First-principles data

compound; symmetry; method; net magnetization [Bohr magnetons per atom]
ThPt2Ge2; P4/nmm; r2SCAN; 0.00